Simulation summary

trimethylsilylated α-cristobalite SiO₂(101) (2.4 OSiMe3/nm², 2.4 OH/nm²), C atom (in C5H10O2; bonded to 4 C) of reacted tBuCOOH (turned into C6H13O2 (with CH3 from the slab, on Si)), at a coverage of 0.61/nm² | r2SCAN ΔSCF on r2SCAN+rVV10 geometries (remark: not checked against measurements; one of several forms of this termination; other products may be lower) | core-level C 1s binding-energy shift (relative to C bonded to 4 C in gaseous tBuCOOH): -1.10 eV | initial-state part of the C 1s shift (relative to C bonded to 4 C in gaseous tBuCOOH): -0.26 eV | final-state (screening) part of the C 1s shift (relative to C bonded to 4 C in gaseous tBuCOOH): -0.84 eV
amorphous In-Ga-Zn oxide (In:Ga:Zn = 1:4:1), Ga atom (neighbours O at 1.81, 1.88, 1.88 and 1.91 Å; nearest metal Ga at 3.08 Å; 4.9 Å from the defect) at an O vacancy (charge +1; the missing O was bonded to 3 Ga; nearest metals Ga at 1.7 Å, Ga at 1.9 Å, Ga at 2.6 Å, Zn at 3.4 Å and Ga at 3.4 Å) | r2SCAN (remark: a learned potential made the glass; this form is never the stable one in HSE06) | s-orbital spin population in the atom's PAW sphere: 0.001 electrons | p-projected spin density integrated over the atomic PAW sphere: 0.001 electrons | local d spin magnetization in the PAW sphere: 0.001 electrons
amorphous InGaZnO₄, In atom (bonded to 6 O; 3.76 Å from the defect) at an O vacancy holding one H (charge -1; as H on metal; the missing O was bonded to 1 In, 1 Ga and 2 Zn; nearest metals Ga at 2.0 Å, In at 2.1 Å, Zn at 2.3 Å, Zn at 2.4 Å and In at 3.6 Å) | r2SCAN (remark: such values missed their lab check, which had only other elements; a learned potential made the glass; it may ionize in a larger cell; metals trap two of the electrons, and in HSE06 such forms are almost never as stable as charge +1; the sign means little, as η is near 1) | C_Q(¹¹⁵In): 96 MHz | η (EFG): 0.95
clean (0001) facet of Ru, reaction TiBr4 → TiBr3* + Br*, supercell area of 1.01 nm² | r2SCAN+rVV10 (remark: not checked against measurements; other bonds change too) | E(adsorbed products) − E(separated reactants): -4.65 eV
c-Si, Tl at a substitutional site, charge 0, spin 1/2, about C3v symmetry, nucleus: Si with 4 Si at 2.35 to 2.36 Å, 5.82 Å from the atom with the most spin, mean of 3 alike | r2SCAN on HSE06 geometries (remark: probably depends on the cell's size; the isotropic part lacks core polarization) | isotropic part of the ²⁹Si hyperfine tensor: -3.85 MHz | ²⁹Si anisotropic HFCC A_aniso (A∥ = A_iso + 2A_aniso): -1.63 MHz
clean (110) facet of Mo, reaction HfCl4 → HfCl3* + Cl*, in-plane cell area 1.12 nm², pressure of the gas 10 Pa | transition-state theory on rev-vdW-DF2//r2SCAN+rVV10 (remark: this method missed its lab check on sticking probabilities; an unconfirmed saddle; with estimated vibrations) | Arrhenius activation energy for reaction from the adsorbed state (250 °C): 0.08 eV | common logarithm of the forward reaction rate coefficient (per second, from the adsorbed state) at 250 °C: 12.3 | log10 of the forward turnover frequency in s⁻¹ at 250 °C, neglecting the reverse reaction: 4.1
free-standing HfO₂ slab (parent phase: polar orthorhombic Pca21, orientation: (100), cation layers: 6), polar axis: c, surface substitution: one O by 2 Cl, substitutions per face: 1, cell area: 25 Å² | r2SCAN+rVV10 (remark: not checked against measurements) | relative change in interlayer spacing from the bulk value for cation layers 1 and 2 (layer 1 at the surface, mean of the two faces): -5.0 % | relative change in interlayer spacing from the bulk value for cation layers 2 and 3 (layer 1 at the surface, mean of the two faces): -0.7 % | relative change in interlayer spacing from the bulk value for cation layers 3 and 4 (layer 1 at the surface, mean of the two faces): -0.2 %
tetragonal (P42/nmc) HfO2 with uncompensated vacancies on 3.12% of the O sites, stress-free, Hf32O62 cell | PBEsol (remark: not checked against measurements) | mean optical dielectric constant: 5.59
free-standing ZrO₂ slab (parent phase: polar orthorhombic Pca21, orientation: (001), cation layers: 6), c as the polar axis, each termination takes up 1 NH₃ per cell of area 27 Å², terminations named for their as-cleaved polarity | r2SCAN+rVV10 (remark: not checked against measurements; the film left that phase as it relaxed, and what it became depends on the search) | surface excess stress per side of the slab, parallel to the 5.06 Å cell axis (negative if compressive): -7.15 N/m | excess in-plane normal force per unit width per face perpendicular to the 5.06 Å cell edge (positive in tension): -5.80 N/m | magnitude of the excess shear stress per face along the 5.06 Å cell edge: 0.26 N/m
second intermediate in the aqueous cleavage of the Si-C bond of Si(NH2)3-CH2SiH3 (a cluster model of SiCN) by acid hydrolysis with H3O⁺, 3 further explicit waters, etchant at 1 mol/L, associative path; at this point: adduct | ωB97M-V/SMD//B3LYP-D4 | Wiberg index of the scissile Si–C bond to the leaving group: 0.72 | IAO charge on the central Si atom: 1.67 e | q_IAO(leaving C): -1.08 e
dissociative electron capture by gaseous As(OH)₃ to form the As(OH)₂⁻ anion and neutral OH | r2SCAN-D4//ωB97X-D3(BJ) (remark: not checked against measurements) | Eth (thermochemical, 0 K): 3.10 eV
gas-phase dissociation GeCl3(Me-amd) → GeCl2(Me-amd) + Cl, Me-amd: N,N'-dimethylacetamidinato | B2GP-PLYP-D3(BJ)//ωB97X-D3(BJ) (remark: not checked against measurements) | bond dissociation energy at 0 K: 3.76 eV